Computed values

## GaP, defect pair of zinc replacing gallium and hydrogen in an interstitial position (Zn_{Ga}–H_{i}), in its lowest form at each charge
HSE results
remark: the pair may not be bound; it may have changed its form; not checked against measurements
charge transition level ε(0/-2) relative to the VBM at -2% biaxial strain in the (001) plane, most favorable defect orientation: 1.864 eV